Computed values

Compound; Symmetry; Case; Theory; Remark; ω_max(Γ) [1/cm]
SiGe9; I-4m2; +1.6% strain applied along the [110] axis; GFN1-xTB (tight binding); without LO-TO splitting; 307
NaIF2; P63/mmc; -; PBEsol+D3(BJ); without LO-TO splitting; 477